DFT results

crystal & symmetry & case & theory & remark & result \\
\hline
Al$_{2}$Sn$_{2}$Sr$_{3}$ & Immm, no. 71 & r2SCAN structure, axes a < b < c & PBEsol & - & areal ballistic conductance for transport normal to the (001) plane 0.0639 ×10¹⁵ S/m²; areal ballistic conductance for transport normal to the (100) plane 0.227 ×10¹⁵ S/m²; areal ballistic conductance for transport normal to the (010) plane 0.178 ×10¹⁵ S/m²; areal ballistic conductance for transport normal to the (110) plane 0.215 ×10¹⁵ S/m²; areal ballistic conductance for transport normal to the (101) plane 0.222 ×10¹⁵ S/m²; areal ballistic conductance for transport normal to the (011) plane 0.174 ×10¹⁵ S/m² \\
IrHF$_{5}$···AlH$_{2}$F product complex formed by gas-phase ligand exchange between IrF$_{6}$ and AlH$_{3}$ & - & quartet & ωB97X-D3(BJ) & a structure keeps a stray imaginary mode & S − ΣS(free reactants) at 298 K, 1 bar -107.4 J/(mol K); length of the shorter additional bond between the reactants (F-Al) 1.76 Å; MBO(F–Al) for the shorter additional inter-reactant bond 0.76; F–Al bond length for the longer additional bond between the two reactants 1.88 Å; F–Al Mayer bond order (longer extra bond linking the reactants) 0.54; net Hirshfeld charge on the first reactant moiety -0.46 e \\
aqueous cleavage of the As-O bond of As(OH)2-OAs(OH)2 (a cluster model of the native oxide of a III-V compound of As) by HF & - & 3 further explicit waters, etchant at 1 mol/L, direct path with no adduct & ωB97M-V/C-PCM//B3LYP-D4 & this method missed its lab check & Gibbs free energy barrier at 25 °C (largest rise from the reactants or any preceding minimum) 75.6 kJ mol⁻¹; log10 of the per-bond transition state theory rate in s⁻¹ at 25 °C in 1 M etchant -0.5 \\
amorphous InGaZnO$_{4}$ & - & O atom (bonded to 1 In, 1 Ga and 1 Zn; 3.63 Å from the defect) at interstitial H (charge -1; as a hydroxyl; nearest metals Zn at 2.5 Å, Ga at 2.6 Å, Ga at 2.6 Å, Zn at 2.7 Å and In at 3.0 Å) & HSE06 on r2SCAN geometries & such values missed their lab check; a learned potential made the glass; it may ionize in a larger cell; metals trap two of the electrons, and in HSE06 such forms are almost never as stable as charge +1; includes a lasting rearrangement of the glass & ¹⁷O QCC (C_Q) 5.80 MHz \\
a-InGaZnO (In:Ga:Zn = 3:2:1) & - & In atom (bonded to 5 O at 2.08 to 2.19 Å), defect-free, quenched sample 1 & LAK on r2SCAN geometries & such values missed their lab check, which had only other elements; a learned potential made the glass & C_Q(¹¹⁵In) 185 MHz \\
clean (0001) surface of ruthenium & - & surface Ru atom (bonded to 9 Ru, and to C of the adsorbate; level with the adsorbate-free surface's top heavy atom; one of 3 alike) beside reacted AlMe2(OiPr) (split into C4H10AlO (on Ru) and CH3 (on Ru)), coverage 0.99 per nm² & RPBE ΔSCF on r2SCAN+rVV10 geometries & its lab check passed, but had no case like this; other products may be lower & binding energy E$_{b}$ of the ruthenium 3d5/2 level with respect to the Fermi energy after calibration to one experimental line 279.79 eV; XPS chemical shift of Ru 3d5/2 from the substrate component -0.21 eV \\
zinc-blende SiGe & F-43m & Cd on Si's site, an ordered alloy, net spin 2 μB at charge 0 and 1 μB at charge -1 & HISS & the spin is unsure; this method missed its lab check & (0/-1) defect level above the top of the valence band 0.39 eV; (0/-1) defect level below the bottom of the conduction band 0.96 eV \\
Al$_{2}$NiSc & Cmcm, no. 63 & - & HSE06 & not checked against measurements & combined area of the spin-up and spin-down Fermi surfaces 19.2 Å⁻²; average Fermi velocity 6.55 ×10⁵ m/s; DOS at E$_{F}$ 0.328 states/(eV atom) \\
α-cristobalite SiO$_{2}$(101) surface with 2.4 OSi(CH3)3 and 2.4 OH groups per nm² & - & B atom (bonded to 3 F, and to O of the surface) of intact adsorbed BF3, coverage 0.61 per nm² & r2SCAN ΔSCF on r2SCAN+rVV10 geometries & not checked against measurements; one of several forms of this termination & B 1s binding energy shift relative to B bonded to 3 F in gas-phase BF$_{3}$ -2.90 eV; ΔBE_initial(B 1s) vs. B bonded to 3 F in BF$_{3}$(g) -1.06 eV; final-state effect on the B 1s core-electron binding energy shift from B bonded to 3 F in gaseous BF$_{3}$ -1.84 eV \\
oxygen vacancy in amorphous In–Ga–Zn–O (In:Ga:Zn = 2:1:3) & - & 162-atom sample no. 3 & DD-PBE0 + transition-state theory with r2SCAN prefactors & a learned potential made the glass; not checked against measurements; a lower path may be missing & E$_{a}$ of defect diffusion in charge state +2, 100–400 °C 1.41 eV; lg(D$_{0}$ / cm² s⁻¹), charge state +2, Arrhenius fit over 100–400 °C -0.9 \\
polar Pca2₁ phase of HfO$_{2}$ with 6.25 cat.% Y and F on 3.12% of anion sites & - & stress-free, one quasi-random Hf30Y2O62F2 cell & r2SCAN+rVV10 & not checked against measurements & calculated band gap E$_{g}$ (counting any defect levels) 4.95 eV \\
polar Pca2₁ phase of Hf$_{0.5}$Zr$_{0.5}$O$_{2}$ with 6.25 cat.% Si & - & (111) film at 0% biaxial strain, one quasi-random Hf15Zr15Si2O64 cell, single domain, axis 1 the long one and 3 along the polarization as counted from fluorite & r2SCAN+rVV10 & not checked against measurements & e33 -1.67 C/m²; e31 -1.89 C/m²; e32 -1.47 C/m²; e15 -0.39 C/m²; e24 0.77 C/m² \\